Zn$_4$ReGa (F-43m)
functional: MS2
density of states within about 0.2 eV of the Fermi level: 0.618 states/eV per atom

zinc-blende cadmium monosulfide, under 4 GPa
functional: DFT-PBE
hole mass (harmonic mean over directions): 0.300 m_e
measured: CdS (phase not stated) at ambient pressure: hole mass = 0.8 m_e (weighted average)

CaPbNb$_2$O$_6$ (P4/mmm)
functional: DFT-PBEsol
remark: doubtful
shortest distance from Pb to another atom: 2.832 Å

TaSbO$_5$ (P2/m), (001) biaxial strain, ε = +1.6%
functional: AM05
mean in-plane stress, positive in tension: 4.355 GPa